Calculated properties

r²SCAN predicts that the lead magnesium mercury fluoride PbMgHgF₆ (P-31c, no. 163) has an electric field gradient (EFG) V_zz at mercury nuclei of 13.2 ×10²¹ V/m², a Hg quadrupolar asymmetry parameter η_Q of 0.00, a magnitude of the Hg quadrupole coupling constant of 124 MHz and a highest ν_NQR(Hg) of 61.9 MHz.